compound & symmetry & case & method & remark & result \\
\hline
coherently strained Al on Au(110) & - & 2 atomic layers thick & r²SCAN+rVV10 & - & work function 4.29 eV; shortest distance from the first layer to substrate Au 2.70 Å; Bader charge per atom of the first layer 1.14 e; magnitude of the top layer's Hirshfeld spin moment per atom 0.00 μB \\
initially bare NiSi(010), in the setting Pnma, whose b is the shortest axis, after adsorbing 7.1 H per nm² & - & 1.13 nm² cell & RPBE//r²SCAN+rVV10 & a rebuilt layer, which a real surface needn't reach; the starting surface has a lower form & work function 4.74 eV; change in work function from the unmodified surface 0.19 eV \\
adlayer of SiF on Si-terminated TiSi2(111) in the C54 phase & - & in-plane cell area 1.36 nm² & rev-vdW-DF2 & the surface itself rearranges; at best metastable in rev-vdW-DF2; lies above a mixture of thinner and denser layers in rev-vdW-DF2 & work function (12.5 per nm²) 6.39 eV; mean Bader charge per adsorbate (12.5 per nm²) -0.12 e \\
Mo3Al & Pm-3n & free-standing 0.79 nm diameter [100] nanowire, 16 atoms per repeat, as Al4Mo12 & RPBE on rescaled r²SCAN geometries & this method missed its lab check on elements' work functions & work function 4.00 eV \\